{"compound": "Sn2TaS2Se4", "space_group": "P3m1", "method": "LDA", "density of states within about 0.2 eV of the Fermi level [states/eV per atom]": 0.292}
{"compound": "Zn7Ta", "space_group": "Fm-3m", "system": "uniaxial [111] strain of +3%", "method": "r2SCAN", "computed band gap [eV]": 0.00}
{"compound": "TaMnIr2", "space_group": "Pmmm", "system": "at 4 GPa", "method": "r2SCAN", "remark": "not the ground state", "net magnetic moment [μB/atom]": 0.10}
{"compound": "Mn2CuGa", "space_group": "P4/mmm", "method": "PBEsol+DMFT", "largest lasting moment of a d shell in the paramagnet [μB]": 2.908, "largest instantaneous moment of a d shell [μB]": 3.223}